[GFN1-xTB (tight binding)] orthorhombic GeSi11 [Pmm2, no. 25], +1% uniaxial strain along [010]: volume = 22.3 Å³ per atom
[PBEsol] monoclinic Fe3Pt5 [Pm, no. 6]: volume = 13.9 Å³ per atom
[SevenNet-l3i5+D3(BJ) (machine-learned potential)] Al2TaNbN4O2 [P1], +2% biaxial strain in the (001) plane: volume = 16.7 Å³ per atom
[PBEsol] orthorhombic TiCoNi2Al2 [Amm2, no. 38]: volume = 12.2 Å³ per atom